Computed values

* orthorhombic Au1 Pt2 Zn1 (No. 25): GGA-PBEsol bulk modulus 208 GPa
* tetragonal Co1 Ir1 W2 (No. 139): MACE-MPA-0 (machine-learned potential) bulk modulus 319 GPa
* PdCuIn4 (I422): GGA-PBEsol bulk modulus 88 GPa
* rhombohedral Br6 In1 K1 Sr2 (No. 146): MACE-MPA-0 (machine-learned potential) bulk modulus 18 GPa
* rhombohedral Au1 Cl1 O2 Sr2 (No. 166): GGA-PBEsol bulk modulus 54 GPa
* tetragonal Cs2 I4 Se1 (No. 139): HSE bulk modulus 6 GPa
* hexagonal Ag1 C2 Pd1 (No. 194): MACE-MPA-0 (machine-learned potential) (remark: doubtful: it relaxed to a cell whose proportions differ from the given one's by over 8%) bulk modulus 95 GPa
* tetragonal Be1 Ge2 Hg1 P4 (No. 82): MACE-MPA-0 (machine-learned potential) bulk modulus 73 GPa
* rhombohedral Hg1 S2 Zr1 (No. 166): GGA-PBEsol bulk modulus 25 GPa
* NaLiTiTeO6 (R3): MACE-MPA-0 (machine-learned potential) bulk modulus 48 GPa
* trigonal S2 Te4 Ti3 (No. 156): r2SCAN+rVV10 bulk modulus 32 GPa
* tetragonal Cu2 Ga1 Sc1 (No. 123): HSE bulk modulus 92 GPa
* tetragonal Cd1 Li2 Se4 Si1 (No. 121): GGA-PBEsol bulk modulus 38 GPa
* monoclinic Au2 Br3 I1 K6 (No. 5): PET-MAD-S 1.6+D3(BJ) (machine-learned potential) bulk modulus 15 GPa
* orthorhombic Ba4 Se1 Te3 (No. 47): MACE-MPA-0 (machine-learned potential) bulk modulus 31 GPa
* tetragonal As1 O4 Ru1 (No. 109): PET-OMat-S (machine-learned potential) bulk modulus 152 GPa